Computed values

Pt10CdIn (space group Cmmm), 1 + 1 superlattice | r2SCAN meta-GGA | mean distance from Cd to its 12 nearest neighbours 2.833 Å
Mg5Cd5Y2 (space group Pmma), 2 + 2 superlattice | r2SCAN meta-GGA | mean distance from Cd to its 12 nearest neighbours 3.190 Å